Simulation summary

P2O3F4 (space group Pcca), (211) surface | r2SCAN+rVV10 | surface energy 0.2 J/m2
Zr4Ir (space group I4/m), (110) surface | r2SCAN+rVV10 | surface energy 1.9 J/m2
tetragonal ordered LiMg₀.₅Zn₀.₅N (space group I4̄2d) | DFT-r2SCAN | magnetic moment 0.0 μB/atom
trigonal CeLi₂N₂ (space group P3̄m1) | DFT-r2SCAN | magnetic moment 0.0 μB/atom
monoclinic Bi₂TlF₇ (space group P2₁/c) | r2SCAN+rVV10 | computed band gap 4.5 eV
Li3Co3Ti6O16 (space group P21) | DFT-HSE06 | computed least direct gap 1.14 eV
tetragonal AlGa₄Co (space group I4/mcm) | DFT-r2SCAN | magnetic moment 0.0 μB/atom
tetragonal ordered Ta₀.₅Nb₀.₅O₂ (space group I4₁) | G₀W₀@r2SCAN, before the exciton | computed band gap by G0W0, before the exciton 0.93 eV
CuZn2GaTe4 (space group I-42m) | DD-r2SCANH with spin-orbit coupling | computed band gap 1.5 eV
Mg2ZnP2 (space group P3m1) | DFT-r2SCAN | formation energy -0.6 eV/atom
monoclinic ScY₇O₁₂ (space group C2/c) | derived from DFT (r2SCAN) | band gap of the r2SCAN run from which G0W0 starts 4.53 eV
rhombohedral Pb₂BaAs₂ (space group R3̄m) | rev-vdW-DF2 | formation energy -0.6 eV/atom